DFT results

With mTASK, we obtain for RbVBr6 (space group F-43m) (+3% uniaxial strain along [001]) a calculated VBM–CBM gap of 0.94 eV.